Calculated properties

crystal & space group & method & net spin moment [μB per atom] \\
\hline
B3 Lu1 O9 Sr3 & R-3 & HSE06 & 0.0 \\
Mn1 S2 & P-3m1 & r2SCAN+rVV10 & 0.0 \\